Computed values

Q: What does GGA-PBEsol give for AgNbS3 (R3) (R3 ordering, 75% unlike pairs)?
A: The energy difference ΔE with respect to the R3c ordered configuration is -18.11 meV atom⁻¹.

Task: estimate the GGA-PBEsol result for ScInO3 (R32) (R32 ordering, 12% unlike pairs).
Answer: energy difference ΔE with respect to the R3c ordered configuration -13.30 meV atom⁻¹

Q: What does rigid-ion Morse (force field) give for ScAlO3 (R32) (R3 order with 43% unlike pairs)?
A: The energy difference ΔE with respect to the R3c ordered configuration is 30.29 meV atom⁻¹.

Task: estimate the MACE-MPA-0 (machine-learned potential) result for LiTaO3 (R-3) (R3 ordering, 57% unlike pairs).
Answer: energy difference ΔE with respect to the R3c ordered configuration 141.1 meV atom⁻¹

Task: estimate the GGA-PBE result for GaAlO3 (R3).
Answer: energy difference ΔE with respect to the R3c ordered configuration 5.346 meV atom⁻¹